First-principles data

| Crystal | System | Functional | Remark | Relative enthalpy at 298 K (vs. separated reactants) [kJ mol⁻¹] |
|---|---|---|---|---|
| product complex of the gas-phase ligand exchange MgCp2 + AlCl3 → MgCpCl + AlCpCl2 | singlet spin state | PW6B95-D3(BJ)//ωB97X-D3(BJ) | not checked against measurements | -145.4 |
| pre-reaction complex of the gas-phase ligand exchange ZrH3Cl + SiH4 → ZrH4 + SiH3Cl | singlet spin state | r2SCAN-D4//ωB97X-D3(BJ) | not checked against measurements | -38.8 |
| intermediate in the gas-phase ligand-exchange reaction TaBr5 + Al(N(CH3)2)3 → Ta(N(CH3)2)Br4 + Al(N(CH3)2)2Br | singlet state, old and new bonds both present | PW6B95-D3(BJ)//ωB97X-D3(BJ) | not checked against measurements | -145.8 |
| product complex of the gas-phase ligand exchange Rh(hfac)(CO)2 + Al(CH3)2Cl → RhCl(CO)2 + Al(hfac)(CH3)2 | singlet; hfac: hexafluoroacetylacetonate | ωB97M-V//ωB97X-D3(BJ) | not checked against measurements | -133.3 |
| entrance-channel complex of the gas-phase NiCl2 + CH3SH → Ni(CH3S)Cl + HCl protolysis | S = 1 | PW6B95-D3(BJ)//ωB97X-D3(BJ) | not checked against measurements | -90.9 |
| entrance-channel complex of the gas-phase CoCl2 + CH3OH → Co(CH3O)Cl + HCl protolysis | 2S + 1 = 4 | ωB97M-V//ωB97X-D3(BJ) | not checked against measurements | -89.2 |
| pre-reactive complex for the oxidative addition reaction MoI4 + N2H4 → Mo(NH2)2I4 in the gas phase | S = 1 | r2SCAN-D4//ωB97X-D3(BJ) | not checked against measurements | -96.8 |
| entrance-channel complex of the gas-phase SiH2FN(CH3)2 + HF → SiHF2N(CH3)2 + H2 protolysis | singlet spin state | r2SCAN-D4//ωB97X-D3(BJ) | not checked against measurements | -36.0 |
| pre-reaction complex of the gas-phase ligand exchange MoI4 + SiCl4 → MoClI3 + SiCl3I | S = 1 | PW6B95-D3(BJ)//ωB97X-D3(BJ) | not checked against measurements | -17.5 |
| reactant complex of the gas-phase ligand exchange Cu(dmap)2 + SiH2Cl2 → CuH(dmap) + SiHCl2OCH(CH2N(CH3)2)(CH3) | doublet; dmap: 1-dimethylamino-2-propoxide | PBE0-D3(BJ)//ωB97X-D3(BJ) | not checked against measurements | -67.0 |